crystal, symmetry, method, result
monoclinic Pt4B3 (platinum boride), C2/c, r²SCAN, minimum unscreened plasma energy over polarizations 3.28 eV; lowest plasmon energy 20.44 eV
orthorhombic NbRhP (niobium rhodium phosphide), Pnma, r²SCAN, minimum unscreened plasma energy over polarizations 2.83 eV; lowest plasmon energy 22.14 eV; width of the hyperbolic region 0.00 eV
Pt2RhGe, Fmmm, r²SCAN, minimum unscreened plasma energy over polarizations 2.79 eV; lowest plasmon energy 20.98 eV; width of the hyperbolic region 0.00 eV
Pd6B, Fddd, r²SCAN, minimum unscreened plasma energy over polarizations 5.27 eV; lowest plasmon energy 22.99 eV
4H-BaRhO3, P63/mmc, r²SCAN, minimum unscreened plasma energy over polarizations 1.12 eV; lowest plasmon energy 22.42 eV; width of the hyperbolic region 0.00 eV
MnFe4SiB2, I4/mcm, r²SCAN, minimum unscreened plasma energy over polarizations 3.42 eV; lowest plasmon energy 22.45 eV
hcp Os, -, r²SCAN, minimum unscreened plasma energy over polarizations 8.08 eV; lowest plasmon energy 14.01 eV; width of the hyperbolic region 0.25 eV
Ta3V2B6, Cmmm, r²SCAN, minimum unscreened plasma energy over polarizations 4.37 eV